First-principles data

When KH$_{2}$PO$_{3}$Te [Cm] (+2.4% uniaxial deformation along [010], cell otherwise fixed) is calculated with r2SCAN meta-GGA, the average nearest-neighbor distance is 1.551 Å, the min. H–1NN distance is 1.013 Å and the longest H–neighbour distance in the first coordination sphere is 1.013 Å.
When HfWO4 [P-4m2] (on the lattice of HfZrO4) is calculated with DFT (PBE), the average nearest-neighbor distance is 2.062 Å and the average W-site bond length (4 nearest neighbors) is 2.046 Å.
When ordered Sn$_{0.5}$Ge$_{0.5}$Se [R-3m] ((0001) biaxial strain, ε$_{∥}$ = +1%, ε$_{⊥}$ = 0) is calculated with DFT (PBEsol), the average nearest-neighbor distance is 2.860 Å, the min. Sn–1NN distance is 2.965 Å and the longest Sn–neighbour distance in the first coordination sphere is 2.965 Å.
We ran DFT (PBE) on NaLiTa2O6 [R3] (-4.5% uniaxial strain along [11-20], other dimensions held) and found that its average nearest-neighbor distance is 1.967 Å, its min. O–1NN distance is 1.906 Å and its longest O–neighbour distance in the first coordination sphere is 2.274 Å.
We ran DFT (PBEsol) on In4As3Sb [Amm2] (-4.5% biaxial strain in the (001) plane, other dimensions held) and found that its average nearest-neighbor distance is 2.583 Å, its min. As–1NN distance is 2.553 Å and its longest As–neighbour distance in the first coordination sphere is 2.599 Å.
We ran DFT (PBEsol) on CuFe$_{2}$Co$_{2}$Ni$_{7}$ [P-4m2] (applied [110]–[001] shear of +1.12%) and found that its average nearest-neighbor distance is 2.426 Å, its min. Cu–1NN distance is 2.470 Å and its longest Cu–neighbour distance in the first coordination sphere is 2.498 Å.
We ran DFT (PBE) on YSi$_{2}$TaO$_{8}$ [I-4m2] (+2% uniaxial deformation along [100], cell otherwise fixed) and found that its average nearest-neighbor distance is 1.738 Å, its min. Ta–1NN distance is 2.114 Å and its longest Ta–neighbour distance in the first coordination sphere is 2.187 Å.
We ran DFT (PBEsol) on MgLu$_{2}$Ga [Fm-3m] (fixed MgLu$_{2}$Al cell) and found that its average nearest-neighbor distance is 3.075 Å and its average Ga-site bond length (8 nearest neighbors) is 3.075 Å.
When CdHg$_{2}$S$_{3}$ [C2] is calculated with DFT (PBEsol) (remark: doubtful), the average nearest-neighbor distance is 2.399 Å, the lattice parameter b is 4.213 Å and the cell angle beta (conventional cell) is 94.30 degrees.
We ran DFT (PBEsol) on a free-standing 2D crystal of LiBiBr$_{4}$ (+1% in-plane biaxial strain) and found that its average nearest-neighbor distance is 2.793 Å, its thickness d from the bottommost to the topmost atom is 3.325 Å, its min. Bi–1NN distance is 2.822 Å and its longest Bi–neighbour distance in the first coordination sphere is 2.891 Å.
We ran DFT (PBEsol) on Pb2AsVO6 [Pmm2] (on the lattice of Pb2AsTaO6) and found that its average nearest-neighbor distance is 1.943 Å and its average V-site bond length (5 nearest neighbors) is 1.893 Å.
When Ta$_{5}$Al$_{2}$C$_{3}$ [R-3m] ((0001) biaxial strain, ε$_{∥}$ = +2%, ε$_{⊥}$ = 0) is calculated with DFT (PBE), the average nearest-neighbor distance is 2.351 Å, the min. Ta–1NN distance is 2.203 Å and the longest Ta–neighbour distance in the first coordination sphere is 2.249 Å.